DFT results

When CFLaN₂ (space group Cmcm, #63) is calculated with GGA-PBEsol, the volume is 12.9 Å3/atom.

We ran r²SCAN on V₉W (space group P2₁/m, #11) and found that its unit cell dimension a is 7.351 angstrom, its length of lattice vector b is 4.237 angstrom, its lattice constant c is 9.022 angstrom, its D_calc is 7.896 g/cm3, its average nearest-neighbor distance is 2.555 angstrom and its conventional unit-cell parameter β is 106.0 °.

When neutral gallium on the nickel site in Ga₅NiSc (space group P4/mmm, #123) (28-atom simulation cell) is calculated with GGA-PBEsol, the DOS within ~0.4 eV of EF is 0.366 states/eV per atom.

When technetium on the rhenium site in Ba₂LiN₄Re (space group P2₁/m, #11) (1 in every 4 substituted) is calculated with HSE06, the unit cell dimension a is 6.516 angstrom, the length of lattice vector b is 5.974 angstrom, the lattice constant c is 7.508 angstrom, the mean distance between the dopant and its 4 nearest neighbours is 1.793 angstrom and the change in cell volume per atom is -0.304 %.

When the (0001) surface of rhombohedral Ni3Se2 (space group R32) (14.2 Å film) is calculated with GGA-PBEsol, the E_surf is 1.42 J m-2.

We ran PET-OMAD-S (machine-learned potential) on neutral molybdenum on the niobium site (site 2 of 4) in MoNb₇ (space group P4/mmm, #123) (Nb-rich limit, 32-atom supercell) and found that its formation enthalpy is 0.07 eV.

We ran GGA-PBEsol on Zr2Si (space group P-62m) and found that its DOS within ~0.4 eV of EF is 0.790 states/eV per atom, its modulus of rigidity (Hill average) is 71.53 GPa, its E_VRH is 182.0 GPa, its elastic constant C11 is 229.9 GPa, its elastic constant C12 is 86.33 GPa and its elastic constant C13 is 94.96 GPa.

We ran r²SCAN on a (010)-cut slab of lithium metaplumbate (thickness ≈ 14 Å, Cr substituted for the outermost Pb) and found that its ionization potential is 6.61 eV.

When neutral gold on the yttrium site in AgAuCuMg₃Y₃ (space group P3, #143) (27-atom simulation cell) is calculated with HSE06, the DOS within ~0.4 eV of EF is 0.616 states/eV per atom.

When neutral interstitial nitrogen in AlGa₆InN₈ (space group P3m1, #156) (relative to the pure elements, supercell of 48 atoms) is calculated with LDA (remark: doubtful: it includes the strain energy of another functional's geometry), the formation enthalpy is 3.46 eV.

When a neutral Au-on-Zn antisite (site 3 of 4) in Mg3AuZn8 (space group Cm) (36-atom cell, from the pure elements) is calculated with HSE06 (remark: doubtful: it includes the strain energy of another functional's geometry), the formation enthalpy is -0.83 eV.

When ordered Cd₀.₅Hg₀.₅S (space group R3m, #160) is calculated with GGA-PBEsol, the enthalpy of formation is -0.40 eV atom⁻¹.

When Fe₂NiPt (space group R-3m, #166) is calculated with EAM (force field) (remark: without LO-TO splitting), the highest phonon wavenumber at q = 0 (without LO–TO splitting) is 279 cm-1.

When a (11-20)-oriented surface of CHf₆N₂ (space group P-31m, #162) (8.3 Å thick) is calculated with vdW-DF3-opt2 (remark: doubtful: it includes the strain energy of another functional's geometry), the E_surf is 2.73 J m-2.

We ran rMS-RPBEl on sulfur on the oxygen site (2-fold site) in HgO₆PdRh₂ (space group Cmmm, #65) (1 in every 18 substituted) (remark: doubtful: it includes the strain energy of another functional's geometry) and found that its energy of substitution is 1.23 eV.

When a neutral lanthanum vacancy defect (12-fold site) in Al₃La₂Zn₂ (space group P2₁/m, #11) (relative to the pure elements, supercell of 28 atoms) is calculated with r²SCAN, the formation enthalpy is 4.03 eV.